Simulation summary

phenacite-type germanium nitride / PET-OMAD-S (machine-learned potential) / total-energy difference E − E_I-43d -46.81 meV atom⁻¹
β-silicon nitride, starting from the P63 structure / PET-OMAD-S (machine-learned potential) / total-energy difference E − E_I-43d -80.62 meV atom⁻¹